First-principles data

Calculations on InCdPS (P3m1) (temperature: 300) with DFT (r2SCAN) yield a lattice thermal conductivity in its best direction at 300 K by the Boltzmann equation in r2SCAN of 20.15 W/(m K), a mean lattice thermal conductivity with one isotope of each element at 300 K by the Boltzmann equation in r2SCAN of 20.52 W/(m K), a share of the heat-carrying phonons' scattering that is by four-phonon collisions at 300 K by the Boltzmann equation in r2SCAN of 23.4 %, a free path beyond which half of the heat is carried at 300 K by the Boltzmann equation in r2SCAN of 258.7 nm, a lattice thermal conductivity along a at 300 K by the Boltzmann equation in r2SCAN of 20.15 W/(m K) and a lattice thermal conductivity along b at 300 K by the Boltzmann equation in r2SCAN of 20.15 W/(m K).
With r2SCAN+rVV10, we obtain for BiZnCsAs (I4/mmm) a shear modulus of 13 GPa and a Young's modulus of 33 GPa.
Calculations on BiIrS (P213) with r2SCAN+rVV10 yield a volume of 19.5 Å³/atom.
With r2SCAN+U, we obtain for TiCoCs4O6 (C2/m) a shear modulus of 14 GPa and a Young's modulus of 37 GPa.